Formula; Symmetry; System; Functional; Remark; Result
UAu2; P6/mmm; Au-site Pt, 1 in 24; DFT (PBEsol); not the ground state; "electronic density of states near the Fermi level (within about 0.4 eV) 1.733 states/eV per atom; electron spin polarization in an energy window around E_F 62.13 %; total magnetic moment per cell 24.84 μ_B; maximum local spin moment 2.045 μ_B"
Ti4NbMo3C4; R3m; neutral antisite Ti on the Mo sublattice, 24-atom cell; DFT-LDA; -; electronic density of states near the Fermi level (within about 0.4 eV) 0.793 states/eV per atom